DFT results

Q: What does DFT (r2SCAN) give for the (010) face of W-Ru-Al compound WRu6Al5 (#65) (19.0 Å thin film)?
A: The density of states within about 0.2 eV of the Fermi level is 0.524 states/eV per atom.

Q: What does DFT (r2SCAN) give for HfZr3Ni2Ge2Si2 (#8)?
A: The density is 7.885 g/cm³, the mean distance to the nearest neighbour is 2.489 Å, the lattice constant a is 9.830 Å, the lattice constant b is 3.901 Å, the lattice constant c is 9.596 Å and the β of the conventional cell is 118.1 °.

Q: What does r²SCAN+rVV10+SOC give for indium incorporated on the palladium sublattice in Hf-Pd-Zn compound Hf3Pd3Zn2 (#193) (1 in every 12 substituted)?
A: The density of states within about 0.4 eV of the Fermi level is 0.539 states/eV per atom.

Q: What does OFR2 give for a neutral interstitial hydrogen atom in CsCdN3O6 (#146) (supercell of 33 atoms)?
A: The net spin moment of the cell is 1 μB and the largest spin moment on one atom is 0.444 μB.

Q: What does DFT (r2SCAN) give for a neutral selenium vacancy defect (site 3 of 6) in mercury zinc selenide (HgZn5Se6) (#1) (24-atom simulation cell, with respect to the elemental phases)?
A: The formation energy is 1.7 eV.

Task: estimate the MS-B86bl result for the (100) face of thallium indium iodide (Tl3In2I5) (#12) (14.0 Å thin film) (remark: doubtful: the cells may differ in a second way, such as a distortion that only some of them made, so their differences needn't come from the stated change).
Answer: electron affinity 3.0 eV

Q: What does DFT (r2SCAN) give for the Y-Zr-Ti-Ir compound YZr11Ti12Ir12 (#8)?
A: The density of states within about 0.4 eV of the Fermi level is 0.723 states/eV per atom.

Q: What does DFT (r2SCAN) give for Pb substituting for In (site 5 of 5) in In5Ga2P4As3 (Cm) (1 in 10)?
A: The theoretical widest gap near the Fermi level is 0.291 eV and the theoretical gap between filled and empty levels is 0.000 eV.

Task: estimate the DFT (r2SCAN) result for the Nb-W-Mn compound NbWMn4 (#164).
Answer: density of states within about 0.4 eV of the Fermi level 1.299 states/eV per atom

Task: estimate the DFT (r2SCAN) result for the (010) face of Sr-La-Ga compound SrLaGa2 (#11) (4.3 Å thin film).
Answer: mean distance to the nearest neighbour 2.899 Å, distance between the film's outermost nuclei 2.745 Å and shortest distance between two atoms 2.612 Å

Q: What does DFT (LDA) give for a neutral boron-on-nitrogen antisite in Ti2BN (#63) (32-atom simulation cell, with respect to the elemental phases) (remark: doubtful: it includes the strain energy of another functional's geometry)?
A: The formation energy is 3.7 eV.

Q: What does optB88-vdW give for the (001) surface of V4W3 (I4/mmm) (10.6 Å film)?
A: The density of states within about 0.2 eV of the Fermi level is 1.357 states/eV per atom.

Q: What does DFT (r2SCAN) give for a (100)-oriented film of Mg-Hf-Zn compound MgHfZn (ca. 8 Å thick, outermost magnesium exchanged for cadmium)?
A: The density of states within about 0.2 eV of the Fermi level is 0.604 states/eV per atom.

Q: What does hybrid DFT (HSE06) give for a (100)-oriented Cd5S4Te surface (#119) (6.3 Å thin film)?
A: The ionization energy is 5.7 eV.

Task: estimate the SevenNet-0 (machine-learned potential) result for a neutral sulfur vacancy defect (site 4 of 4) in a sheet of scandium thiophosphate (36-atom simulation cell, with respect to the elemental phases).
Answer: formation energy 1.2 eV

Task: estimate the SevenNet-l3i5 (machine-learned potential) result for AgInGeO4 (#82).
Answer: bulk modulus 54 GPa

Task: estimate the PET-OMAD-S+D3(BJ) (machine-learned potential) result for a two-dimensional crystal of gold gallium telluride (AuGaTe2) (#72) (1 ML).
Answer: cleavage energy 0.8 J/m2

Q: What does r²SCAN+D3(BJ)-ATM give for a neutral aluminum vacancy defect in titanium aluminum carbide (Ti2AlC) (#166) (28-atom simulation cell, with respect to the elemental phases)?
A: The formation energy is 2.5 eV.

Task: estimate the DFT (r2SCAN) result for In substituting for Pt in L12 TiPt3 (Pm-3m) (4.17% In).
Answer: density of states within about 0.4 eV of the Fermi level 0.890 states/eV per atom

Task: estimate the DFT (LDA) result for a two-dimensional crystal of calcium mercury iodide (Ca2HgI4) (#166) (1 ML) (remark: doubtful: it includes the strain energy of another functional's geometry).
Answer: formation energy -1.6 eV/atom

Task: estimate the MACE-MPA-0 (machine-learned potential) result for the (110) face of Hf-Ru-Zn compound Hf3RuZn2 (#123) (4.6 Å thin film).
Answer: surface energy 1.6 J/m2

Task: estimate the HSE12 result for the (001) face of lithium calcium antimonide (LiCaSb) (#62) (8.2 Å thin film).
Answer: theoretical band gap 1.5 eV

Q: What does DFT-PBEsol give for a neutral titanium vacancy defect in Ti-Co compound TiCo (#62) (supercell of 32 atoms)?
A: The density of states within about 0.4 eV of the Fermi level is 0.919 states/eV per atom.

Q: What does DFT-PBEsol give for a neutral N vacancy (site 6 of 7) in InGa7N7As (Pm) (32-atom cell, from the pure elements) (remark: doubtful: a reported test of magnetic order or of stability may not show what is said of it)?
A: The formation energy is 0.2 eV.